DFT results

MoTaTe4 [Pmn21, #31] | DFT (LDA) | density of states within about 0.4 eV of the Fermi energy: 0.426 states/eV per atom
MnHf2O3 [P-62c, #190] | r2SCAN+rVV10 | density of states within about 0.4 eV of the Fermi energy: 0.221 states/eV per atom | maximum spin magnetic moment on a single atom: 3.951 Bohr magnetons | HfO–MnO mixing energy (P-62m endmembers as reference): -20.16 meV atom⁻¹
alpha-ZrI2 [P21/m], sheet, 4 layers | HSE12 | computed band gap: 0.9 eV [experiment: bulk ZrI2 (α (β-MoTe2 type), P21/m): band gap = 0.1 eV (approximate, electrical)]
TiHfGe [P4/nmm, #129], Zr-on-Hf substitution, 1 out of 8 | BLYP | density of states within about 0.4 eV of the Fermi energy: 0.791 states/eV per atom